Computed values

When electron-impact ion-pair formation from gas-phase TaCl4(NC4H8) yielding TaCl4⁻ and rearranged NC4H8⁺ (ligand: pyrrolidino) is calculated with r2SCAN-D4//ωB97X-D3(BJ) (remark: not checked against measurements; a ground state's spin is unsure), the thermochemical threshold energy at 0 K is 6.93 eV.

When the gas-phase dissociative ionization e⁻ + GeCl2(NCMe) → GeCl(NCMe) + Cl⁺ + 2 e⁻ (NCMe: acetonitrile) is calculated with r2SCAN-D4//ωB97X-D3(BJ) (remark: not checked against measurements), the thermochemical threshold energy at 0 K is 16.99 eV.

We ran r2SCAN-D4//ωB97X-D3(BJ) on dissociative electron attachment to gas-phase C2H yielding CH⁻ + C (parent molecule: ethynyl radical) (remark: not checked against measurements) and found that its thermochemical threshold energy at 0 K is 6.25 eV.

When the gas-phase dissociative electron attachment e⁻ + Ru(allyl)I(CO)2 → RuI(CO)2 + allyl⁻ is calculated with PBE0-D3(BJ)//ωB97X-D3(BJ) (remark: not checked against measurements), the thermochemical threshold energy at 0 K is 1.97 eV.

When e + BOBr → O + BBr+ + 2e (dissociative ionization, gas phase) is calculated with ωB97M-V//ωB97X-D3(BJ) (remark: not checked against measurements), the thermochemical threshold energy at 0 K is 18.00 eV.

We ran CCSD(T)//ωB97X-D3(BJ) on the gas-phase dissociative electron attachment e⁻ + Hdmae → NMe2 + CH2CH2OH⁻ (parent molecule: 2-dimethylaminoethanol) (remark: not checked against measurements) and found that its thermochemical threshold energy at 0 K is 2.80 eV.

When the gas-phase EI fragmentation pathway YH2(NH2) + e⁻ → [YH2]⁺ + NH2 + 2e⁻ is calculated with r2SCAN-D4//ωB97X-D3(BJ) (remark: not checked against measurements), the thermochemical threshold energy at 0 K is 10.40 eV.

When the gas-phase ion-pair formation e⁻ + CoCl2(SMe2) → CoCl2⁻ + Me2S⁺ + e⁻ is calculated with PBE0-D3(BJ)//ωB97X-D3(BJ) (remark: not checked against measurements), the thermochemical threshold energy at 0 K is 7.07 eV.

When the gas-phase dissociative electron attachment e⁻ + Mo(allyl)(CO) → Mo(allyl)⁻ + CO is calculated with ωB97M-V//ωB97X-D3(BJ) (remark: not checked against measurements; a ground state's spin is unsure), the thermochemical threshold energy at 0 K is 0.88 eV.

We ran B2GP-PLYP-D3(BJ)//ωB97X-D3(BJ) on the gas-phase dissociative electron attachment e⁻ + SnMe(OH)3 → Sn(OH)3 + CH3⁻ (remark: not checked against measurements) and found that its thermochemical threshold energy at 0 K is 2.93 eV.

When the gas-phase dissociative ionization e⁻ + Ru(CNMe) → Ru + CNMe⁺ + 2 e⁻ (CNMe: methyl isocyanide) is calculated with CCSD(T)//ωB97X-D3(BJ) (remark: not checked against measurements; some of this molecule's thresholds have a large triples correction; an atom's spin-orbit lowering may be too small), the thermochemical threshold energy at 0 K is 13.02 eV.

When the gas-phase ion-pair formation e⁻ + WOCl4(OMe2) → WOCl4⁻ + Me2O⁺ + e⁻ is calculated with ωB97M-V//ωB97X-D3(BJ) (remark: not checked against measurements), the thermochemical threshold energy at 0 K is 6.64 eV.

When the gas-phase dissociative ionization e⁻ + SbH2(NHMe) → SbH(NHMe)⁺ + H + 2 e⁻ is calculated with PBE0-D3(BJ)//ωB97X-D3(BJ) (remark: not checked against measurements), the thermochemical threshold energy at 0 K is 9.57 eV.

When the gas-phase dissociative electron attachment e⁻ + Br2 → Br⁻ + Br (parent molecule: bromine) is calculated with r2SCAN-D4//ωB97X-D3(BJ) (remark: not checked against measurements), the thermochemical threshold energy at 0 K is -1.34 eV.

We ran r2SCAN-D4//ωB97X-D3(BJ) on the gas-phase dissociative electron attachment e⁻ + GaCl(NMe2) → GaCl + NMe2⁻ (remark: not checked against measurements) and found that its thermochemical threshold energy at 0 K is 0.44 eV.

We ran ωB97M-V//ωB97X-D3(BJ) on the gas-phase ion-pair formation e⁻ + CuF(vtms) → Cu(vtms)⁺ (rearranged) + F⁻ + e⁻ (vtms: vinyltrimethylsilane) (remark: not checked against measurements) and found that its thermochemical threshold energy at 0 K is 7.73 eV.